Simulation summary

Q: What does r2SCAN+rVV10 give for monoclinic Al2O3(100) on a CuBS2(110) substrate?
A: The work of interfacial separation is 0.30 J/m^2, the minimum distance across the interface d_min is 2.87 angstrom and the interface dipole potential step ΔV is 0.31 eV.

Q: What does a dielectric-dependent hybrid with spin–orbit coupling give for CaSn0.75Hf0.25O3/CaHf0.5Zr0.5O3, strained to CaSn0.75Hf0.25O3 (001)?
A: The valence band discontinuity ΔE_v (positive if higher in the first layer) is -0.279 eV, the calculated band gap E_g of the first layer is 5.684 eV and the calculated band gap E_g of the second layer is 6.424 eV.

Task: estimate the r2SCAN+rVV10 result for Pnma PtSi(011) on Pm-3m Ba3SnO(100).
Answer: work of interfacial separation 1.88 J/m^2, minimum distance across the interface d_min 3.13 angstrom and contact potential 2.43 eV

Q: What does r2SCAN+rVV10 give for Cu(001) on LaB6(111) (calcium hexaboride structure)?
A: The work of separation (WoS) is 2.29 J/m^2, the min(W_sep, 2γ_metal) is 2.29 J/m^2, the contact angle θ is 82 degrees and the interface distance d_int is 1.62 angstrom.

Q: What does r2SCAN+rVV10 give for CuZn(110) on a 4H-structured SiC(10−10) substrate?
A: The interface distance d_int is 1.61 angstrom.

Q: What does r2SCAN+rVV10 give for Co2Si(001) on a WSe2(0001) substrate?
A: The minimum distance across the interface d_min is 2.34 angstrom and the interface dipole potential step ΔV is 0.35 eV.

Task: estimate the r2SCAN+rVV10 result for Bi2GeO5(100) on a Ta3N5(110) substrate.
Answer: work of interfacial separation 1.78 J/m^2, minimum distance across the interface d_min 2.03 angstrom and interface dipole potential step ΔV -1.80 eV

Task: estimate the r²SCAN result for a crystalline ZrC gate electrode on Al2O3 (remark: a learned potential made the glass; this method failed its lab check).
Answer: effective gate work function φ_m,eff 4.607 eV